First-principles data

According to PET-MAD-S 1.6 (machine-learned potential), Li2MgSiSe4 (I-4, #82) has a bulk modulus B_0 of 35 GPa. At the r²SCAN+rVV10 level, Cd2HgS3 (P6_3mc, #186) shows a V/N of 25.2 Å^3/atom. At the HSE06+D3 level, PdO2 (R-3m, #166) (lattice fixed to that of NiO2) (remark: without LO-TO splitting) shows a highest optical phonon frequency at Γ of 697 1/cm. According to r2SCAN, HfZrVN2 (R3m, #160) has a ρ(300 K) of 38.6 uOhm cm.